Simulation summary

Crystal, Space group, System, Theory, Density of electronic states g(E) within roughly 0.2 eV on either side of the Fermi level [states/eV per atom], Isotropically averaged Drude plasma energy [eV], ω_p (basal plane) [eV], Drude ħω_p (c-axis component) [eV], Orientation-averaged ρλ product [10⁻¹⁶ Ω m²], ab-plane ρ × λ [10⁻¹⁶ Ω m²]
tetragonal TaTiSb, P4/nmm, on the lattice of HfTiSb, DFT-r2SCAN, 0.656, 4.124, 4.690, 2.651, 13.35, 10.40